DFT results

Calculations on an additional Ru atom in porous low-k organosilicate (SiCOH) containing two CH3 groups for every three Si (charge: 0, configurational average over supercells) with PBEsol on r2SCAN geometries (remark: not checked against measurements; the glass is a bond-switching model; an electronic state is unsure; a saddle is unconfirmed; a lower path may be missing) yield a barrier to migrate 10 Å from its lowest site of 2.47 eV.
With HSE06 on r2SCAN geometries, we obtain for interstitial Y in a-SiOₓ with stoichiometry parameter x = 1.5 (charge: +1, configurational average over supercells) (remark: not checked against measurements; the glass is a bond-switching model; charge or spin leaves the guest in some cells; a lower path may be missing; the glass settles at the lowest site, which raises the barrier) a barrier to migrate 10 Å from its lowest site of 2.44 eV.
Calculations on an excess Ag atom dissolved in OSG (SiCOH) with 1 methyl : 3 Si (charge: +1, configurational average over supercells) with DD-PBE0 on r2SCAN geometries (remark: not checked against measurements; the glass is a bond-switching model) yield a barrier to migrate 10 Å from its lowest site of 0.48 eV.
Calculations on molybdenum interstitial in amorphous Y₂O₃ (charge: 0, configurational average over supercells) with HSE06 on r2SCAN geometries (remark: not checked against measurements; a learned potential made the glass; charge or spin leaves the guest in some cells; a saddle is unconfirmed; may be too low, as a lower state was found; a lower path may be missing) yield a barrier to migrate 10 Å from its lowest site of 4.26 eV.
With DD-PBE0 on r2SCAN geometries, we obtain for Ni interstitial in carbon-doped oxide (SiCOH) with CH3:Si = 2:3 (charge: +1, configurational average over supercells) (remark: not checked against measurements; the glass is a bond-switching model) a barrier to migrate 10 Å from its lowest site of 0.85 eV.
With r2SCAN meta-GGA, we obtain for an extra Y atom in amorphous SiOCN with 11% H (charge +1, mean over cells) (remark: not checked against measurements; the glass is a bond-switching model; an electronic state is unsure; a lower path may be missing) a barrier to migrate 10 Å from its lowest site of 3.34 eV.
With r2SCAN+rVV10 on r2SCAN geometries, we obtain for an extra Ni atom in amorphous Si4O5N2 (charge 0, mean over cells) (remark: not checked against measurements; a learned potential made the glass; a saddle is unconfirmed) a barrier to migrate 10 Å from its lowest site of 2.61 eV.
With r2SCAN+rVV10 on r2SCAN geometries, we obtain for an additional molybdenum atom in an a-C:H matrix with 36 atomic percent hydrogen (charge: 0, configurational average over supercells) (remark: not checked against measurements; the glass is a bond-switching model; an electronic state is unsure; may be too low, as a lower state was found) a barrier to migrate 10 Å from its lowest site of 3.82 eV.
With DD-PBE0 on r2SCAN geometries, we obtain for iridium interstitial in amorphous Zn₂SiO₄ (charge: 0, configurational average over supercells) (remark: not checked against measurements; a learned potential made the glass; charge or spin leaves the guest in some cells; an electronic state is unsure) a barrier to migrate 10 Å from its lowest site of 2.48 eV.
With DD-PBE0 on r2SCAN geometries, we obtain for atomic La incorporated interstitially in silicon-rich a-SiN:H ([H] = 13 at.%) (charge: +1, configurational average over supercells) (remark: not checked against measurements; the glass is a bond-switching model) a barrier to migrate 10 Å from its lowest site of 3.09 eV.